crystal  space group  theory  ε_s
orthorhombic ordered Cs0.25K0.75Cl  Cmmm  r2SCAN+D4  5.3